Calculated properties

We ran hybrid DFT (HSE06) on C15b ZrNi<sub>5</sub> and found that its electron spin polarization in an energy window around E<sub>F</sub> is -12.58 % and its maximum local spin moment is 0.993 μ_B. When RbLiCl<sub>2</sub> [P4/nmm, No. 129] (ε_[001] = +0.8%, uniaxial) is calculated with DD-r2SCANH+SOC, the calculated electronic band gap is 8.4 eV. We ran mBEEF on KNa<sub>4</sub>CuO<sub>2</sub>Se [P4/mmm, No. 123] and found that its calculated electronic band gap is 2.2 eV. When Ti2WNbRu4 [P4/mmm, tetragonal] is calculated with optPBE-vdW, the formation energy is -0.3 eV atom⁻¹.